Simulation summary

crystal  symmetry  theory  result
Ag2 Cu1 Mg1  I-4m2, #119  r²SCAN  Cu quadrupolar coupling constant CQ (absolute value) 5.24 MHz; frequency of the uppermost Cu NQR line 2.62 MHz
Al2 Na1 O6 P1  C2/c, #15  r²SCAN  Al quadrupolar coupling constant CQ (absolute value) 5.96 MHz; frequency of the uppermost Al NQR line 1.73 MHz; Vzz at the P nucleus -0.22 ×10²¹ V/m²; P-site field-gradient asymmetry parameter 0.30
Ca1 F8 Li2 Mo1  I-4, #82  r²SCAN+U  Mo quadrupolar coupling constant CQ (absolute value) 0.827 MHz; frequency of the uppermost Mo NQR line 0.248 MHz
C10H16ClCuN4S2  C2/c  r²SCAN+rVV10  S quadrupolar coupling constant CQ (absolute value) 36.7 MHz; frequency of the uppermost S NQR line 19.0 MHz; Vzz at the Cl nucleus 8.09 ×10²¹ V/m²; Cl-site field-gradient asymmetry parameter 0.22; Cl quadrupolar coupling constant CQ (absolute value) 16.0 MHz; frequency of the uppermost Cl NQR line 8.06 MHz
Cs1 F2 I1 Tl2  P2_1/m, #11  r²SCAN+rVV10  I quadrupolar coupling constant CQ (absolute value) 134 MHz; frequency of the uppermost I NQR line 37.7 MHz; Vzz at the F nucleus 3.92 ×10²¹ V/m²; F-site field-gradient asymmetry parameter 0.53
KGaCl4  Pnma  r²SCAN+rVV10  Ga quadrupolar coupling constant CQ (absolute value) 2.87 MHz; frequency of the uppermost Ga NQR line 1.43 MHz
Ba2CaInTe5  Cmc21  r²SCAN+rVV10  In quadrupolar coupling constant CQ (absolute value) 116 MHz; frequency of the uppermost In NQR line 18.4 MHz
Ga1 Ir1 Pd1 Zn1  P4mm, #99  r²SCAN  Zn quadrupolar coupling constant CQ (absolute value) 3.31 MHz; frequency of the uppermost Zn NQR line 0.992 MHz; Vzz at the Ga nucleus -0.12 ×10²¹ V/m²; Ga-site field-gradient asymmetry parameter 0.00; Ga quadrupolar coupling constant CQ (absolute value) 0.478 MHz; frequency of the uppermost Ga NQR line 0.239 MHz
Ti2NbPd  P4/mmm  r²SCAN  Nb quadrupolar coupling constant CQ (absolute value) 65.2 MHz; frequency of the uppermost Nb NQR line 10.9 MHz; Vzz at the Pd nucleus -9.54 ×10²¹ V/m²; Pd-site field-gradient asymmetry parameter 0.00; Pd quadrupolar coupling constant CQ (absolute value) 152 MHz; frequency of the uppermost Pd NQR line 45.7 MHz
ordered Na0.5Li0.5InI2  P2/m, #10  r²SCAN+rVV10  Li quadrupolar coupling constant CQ (absolute value) 0.0071 MHz; frequency of the uppermost Li NQR line 0.0036 MHz
Ni2GaAl2  P-3m1  r²SCAN  Al quadrupolar coupling constant CQ (absolute value) 8.87 MHz; frequency of the uppermost Al NQR line 2.66 MHz
LaPdBi2  I4/mmm  r²SCAN+rVV10  Pd quadrupolar coupling constant CQ (absolute value) 49.2 MHz; frequency of the uppermost Pd NQR line 14.8 MHz
Ba2 Ni1 O6 Pu1  Fm-3m, #225  r²SCAN+U  Ni quadrupolar coupling constant CQ (absolute value) 0.799 MHz; frequency of the uppermost Ni NQR line 0.399 MHz; Vzz at the O nucleus 5.86 ×10²¹ V/m²; O-site field-gradient asymmetry parameter 0.31; O quadrupolar coupling constant CQ (absolute value) 3.63 MHz; frequency of the uppermost O NQR line 1.07 MHz
Co1 Hf1 Rh4 Zn2  P4/mmm, #123  r²SCAN  Co quadrupolar coupling constant CQ (absolute value) 40.2 MHz; frequency of the uppermost Co NQR line 8.61 MHz; Vzz at the Rh nucleus 1.04 ×10²¹ V/m²; Rh-site field-gradient asymmetry parameter 0.87
Ge2 Pd3 Sc3 Si1  P-62m, #189  r²SCAN  Pd quadrupolar coupling constant CQ (absolute value) 47.4 MHz; frequency of the uppermost Pd NQR line 13.5 MHz; Vzz at the Ge nucleus -8.73 ×10²¹ V/m²; Ge-site field-gradient asymmetry parameter 0.00; Ge quadrupolar coupling constant CQ (absolute value) 41.4 MHz; frequency of the uppermost Ge NQR line 6.89 MHz
Ba4Sb3  I-43d  r²SCAN+rVV10  Sb quadrupolar coupling constant CQ (absolute value) 28.5 MHz; frequency of the uppermost Sb NQR line 8.55 MHz
Au2 Cs3 K1 O1  Immm, #71  r²SCAN  O quadrupolar coupling constant CQ (absolute value) 1.34 MHz; frequency of the uppermost O NQR line 0.380 MHz
La2 Pd8 Sb1  Amm2, #38  r²SCAN  Sb quadrupolar coupling constant CQ (absolute value) 74.2 MHz; frequency of the uppermost Sb NQR line 20.6 MHz
Nb1 Pd2 V1  P4/mmm, #123  r²SCAN  V quadrupolar coupling constant CQ (absolute value) 3.44 MHz; frequency of the uppermost V NQR line 0.735 MHz; Vzz at the Pd nucleus -0.97 ×10²¹ V/m²; Pd-site field-gradient asymmetry parameter 0.61; Pd quadrupolar coupling constant CQ (absolute value) 15.4 MHz; frequency of the uppermost Pd NQR line 4.35 MHz
B1 La1 O5 Te1  Pbca, #61  r²SCAN  B quadrupolar coupling constant CQ (absolute value) 2.56 MHz; frequency of the uppermost B NQR line 1.31 MHz; Vzz at the Te nucleus -53.8 ×10²¹ V/m²; Te-site field-gradient asymmetry parameter 0.53
Ba2 Ga2 Sr1  Immm, #71  r²SCAN  Sr quadrupolar coupling constant CQ (absolute value) 66.1 MHz; frequency of the uppermost Sr NQR line 10.8 MHz; Vzz at the Ga nucleus 9.32 ×10²¹ V/m²; Ga-site field-gradient asymmetry parameter 0.37; Ga quadrupolar coupling constant CQ (absolute value) 38.5 MHz; frequency of the uppermost Ga NQR line 19.7 MHz
Mo1 Te4 Ti4  I4/m, #87  r²SCAN  Mo quadrupolar coupling constant CQ (absolute value) 8.89 MHz; frequency of the uppermost Mo NQR line 2.67 MHz; Vzz at the Te nucleus 13.4 ×10²¹ V/m²; Te-site field-gradient asymmetry parameter 0.80
CsHI4  P-1  r²SCAN+rVV10  H quadrupolar coupling constant CQ (absolute value) 0.076 MHz; frequency of the uppermost H NQR line 0.058 MHz
In1 Ir2 Zr2  P4/mbm, #127  r²SCAN  In quadrupolar coupling constant CQ (absolute value) 124 MHz; frequency of the uppermost In NQR line 20.7 MHz